First-principles data

[r2SCAN meta-GGA] Y3Zn2Si4 [C2/m], neutral yttrium antisite on the zinc site (Y(Zn)), 27 atoms per supercell, pure elements as reference: defect formation energy = 3.4 eV